{"formula": "reaction Ru(dmbd)(CO)* → Ru(dmbd)* + CO* on Ru(10-11)", "case": "dmbd: 2,3-dimethylbutadiene", "xc": "harmonic transition-state theory on RPBE//rev-vdW-DF2", "lg(k_fwd/s⁻¹) at 200 °C": 11.7, "lg(k_fwd/s⁻¹) at 300 °C": 12.0, "lg(k_fwd/s⁻¹) at 400 °C": 12.2, "log₁₀(k_−1/s⁻¹), reverse step, per site with θ = 1 for each reacting adsorbate, T = 300 °C": 11.0}
{"formula": "SiCl* + H* → HCl* + Si* on Mo(321)", "xc": "harmonic transition-state theory on rev-vdW-DF2", "remark": "this method missed its lab check on barriers; the barrier may be far too high, as the path may not begin at the reactant's lowest pose; probably too high; only an estimate, as no saddle converged", "base-10 logarithm of the per-site forward rate constant in s⁻¹ at 200 °C and unit coverages": -3.1, "base-10 logarithm of the per-site forward rate constant in s⁻¹ at 300 °C and unit coverages": 0.0, "base-10 logarithm of the per-site forward rate constant in s⁻¹ at 400 °C and unit coverages": 2.2, "log₁₀(k_−1/s⁻¹), reverse step, per site with θ = 1 for each reacting adsorbate, T = 300 °C": 11.8}
{"formula": "the reaction HN(CH3)2* → CH3NHCH2* + H* on Rh(111)", "xc": "harmonic transition-state theory on r²SCAN+rVV10//rev-vdW-DF2", "remark": "the same calculation in rev-vdW-DF2 missed its lab check on barriers; the slab's lower magnetic state isn't used", "lg(k_fwd/s⁻¹) at 200 °C": 6.8, "lg(k_fwd/s⁻¹) at 300 °C": 7.8, "lg(k_fwd/s⁻¹) at 400 °C": 8.5, "log₁₀(k_−1/s⁻¹), reverse step, per site with θ = 1 for each reacting adsorbate, T = 300 °C": 5.2, "base-10 logarithm of the reactive sticking coefficient at 300 °C": 0.0}
{"formula": "Ir(111) surface reaction AlH(N(CH3)3) → AlH + N(CH3)3 (all species adsorbed)", "xc": "harmonic transition-state theory on RPBE//rev-vdW-DF2", "remark": "a bond is so stretched that an adsorbate may be little more than its pieces; the barrier may be far too high, as the path may not begin at the reactant's lowest pose", "lg(k_fwd/s⁻¹) at 200 °C": 1.0, "lg(k_fwd/s⁻¹) at 300 °C": 3.2, "lg(k_fwd/s⁻¹) at 400 °C": 4.7}
{"formula": "reaction CH2CHC* → CHCHC* + H* on Si-terminated ZrSi2(021) (axes c < a < b)", "xc": "harmonic transition-state theory on rev-vdW-DF2", "remark": "this method missed its lab check on barriers", "lg(k_fwd/s⁻¹) at 200 °C": 4.4, "lg(k_fwd/s⁻¹) at 300 °C": 5.9, "lg(k_fwd/s⁻¹) at 400 °C": 6.9, "log₁₀(k_−1/s⁻¹), reverse step, per site with θ = 1 for each reacting adsorbate, T = 300 °C": 0.8}